| crystal | symmetry | method | elastic Debye temperature [K] |
|---|---|---|---|
| Cs$_2$AuCuTe$_2$ | C2/m | DFT-PBEsol | 90.96 |